At the RPBE on r2SCAN+rVV10 geometries level, one Bi atom on suspended single-layer h-BN with a 21.8° tilt GB made of 5-7 rings, N-N bonded (remark: the same calculation in r2SCAN+rVV10 missed its lab check) shows an E_bind at the most favourable binding site, free-atom reference, positive when bound of 0.26 eV, a penetration transition-state energy vs. free atom of 4.67 eV, an energy relative to an adatom on the pristine sheet at its deepest site of -0.37 eV and a transition-state energy of through-layer migration, adatom on the pristine layer as reference of 4.55 eV. At the r2SCAN+rVV10 level, a free-standing (100) film of 6 cation layers cut from rutile (P42/mnm) SnO2 (2×1 cell, with 1 × (O replaced by 2 Cl) on each face per 30 Å² cell) (remark: not checked against measurements; the k-mesh can miss a band edge) shows an IP (average of both sides) of 7.90 eV, a mean electron affinity of the two faces of 6.55 eV and a calculated bandgap (counting any surface states) of 1.4 eV. According to rev-vdW-DF2, a 5-atom tin nucleus on the surface of monolayer MoS2 (unreacted with the surface) (remark: the same calculation in r2SCAN+rVV10 missed its lab check) has an energy of the heaped or upright form less the flat-lying form of -0.55 eV. At the r2SCAN+rVV10 level, the reaction Y(CH3)2* + F* → Y vacancy + YF(CH3)2(g) at a top Y atom (originally bonded to 3 O and 3 F) on fluorinated Y2O3(111) surface of the bixbyite phase at a F coverage of 3.1 nm⁻² (1.94 nm² cell) (remark: not checked against measurements; a state may be metastable) shows an etch product desorption energy of 8.09 eV. At the r2SCAN+rVV10 level, a shorted metal-ferroelectric-metal structure of Pca2_1 Hf0.5Zr0.5O2(001) with Ta-terminated TaN(111) as top and bottom electrodes (6 cation planes thick, ordered alloy, rock-salt TaN strained to fit the film, abrupt single-domain model, polarization counted from cubic fluorite) (remark: not checked against measurements; the film is so thin that its interfaces distort its middle; an electrode reconstructed) shows a zero-field out-of-plane polarisation of the structure at the film centre, referenced to the cubic fluorite phase of 63.1 μC/cm2, an electric displacement D at the film center of 65.2 μC/cm2 and an out-of-plane strain at the film centre with respect to bulk constrained to the same in-plane lattice of -0.7 %. At the HSE06 level, a vacancy on the O sublattice (V_O) in hexagonal La2O3 (charge -1, spin 1/2, on the O site with 6 La at a mean 2.73 Å, about C3v symmetry, nucleus: La with 6 O at 2.34 to 2.73 Å, 6.13 Å from the atom with the most spin, mean of 3 alike) (remark: this charge is never the stable one; the defect's images may have set the spin's place) shows a ∫(ρ↑ − ρ↓) dV over the atom's Voronoi cell of -0.004 electrons. At the r²SCAN level, a Ga atom (neighbours O at 1.85, 1.85, 1.88 and 1.89 Å; nearest metal Ga at 2.97 Å; 5.01 Å from the defect) at an O vacancy holding one H (charge 0; as H on metal; the missing O was bonded to 3 Ga; nearest metals Ga at 1.7 Å, Ga at 1.9 Å, Ga at 2.5 Å, Ga at 3.3 Å and Ga at 3.3 Å) in amorphous Ga2O3 (remark: a learned potential made the glass; this form is never the stable one in HSE06) shows a s-channel spin population in the atom's projector augmented-wave sphere of 0.006 electrons, a spin-up minus spin-down p occupancy of the atom's PAW sphere of 0.004 electrons and a d-projected spin population within the atomic PAW sphere of 0.002 electrons. At the HSE06 level, the Cl_O defect in a-In-Ga-Zn-O with a cation ratio of In:Ga:Zn = 1:1:4 (at an O site originally bonded to Zn at 1.91 Å, Zn at 1.92 Å, In at 2.08 Å) (remark: a learned potential made the glass; not checked against measurements; one site in one model; includes a lasting rearrangement of the glass) shows a (+1/−1) CTL below the CBM of -0.62 eV. According to ωB97M-V//ωB97X-D3(BJ), gaseous Se(NH2)(NEtMe) (name: amido(ethylmethylamido)selenium) (remark: the ion is at best metastable) has an E(cation//cation) − E(cation//neutral) of -1.17 eV. At the r2SCAN + one-dimensional multiphonon theory with HSE06 coupling level, interstitial Si (Si_i) in beta-Si3N4 (P63/m) (net spin 1 μB at charge -3 and 0 μB at charge -4, in a metastable form at charge -3) (remark: an unsure charge correction; the repulsion is overstated; such values missed their lab check badly, and real capture can be far faster) shows a σn (direct multiphonon, 300 K, q = -3) of 3.6e-23 cm². According to r2SCAN-D4//PBE0-D3(BJ), the gas-phase reaction Cu(acac)(PMe3) → Cu(acac) + PMe3 (acac: acetylacetonato) (remark: this method missed its lab check) has a bond-breaking enthalpy at 298 K of 200.1 kJ mol⁻¹. According to a mean-field microkinetic model on RPBE//rev-vdW-DF2 (worse than guessing on published processes), thermal-mode ALD Mo on Mo(321) (precursor: Mo(CO)6, co-reactant: N2H4) (doses: 10 Pa for 2 s then 100 Pa for 10 s, with 5 s purges) (remark: this model missed its lab check; every site acts as a step edge in the model; the model has no sink for the precursor's carbon, so any that stays limits growth; saturation is unsure, as dense layers rebuild the surface; unlimited, CVD-like growth from an endless supply of gas, with solid Mo2C favoured) has a net growth per cycle of molybdenum at a deposition temperature of 200 °C of 30 atoms/nm², a net growth per cycle of molybdenum at a deposition temperature of 300 °C of 53 atoms/nm² and a net growth per cycle of molybdenum at a deposition temperature of 400 °C of 140 atoms/nm².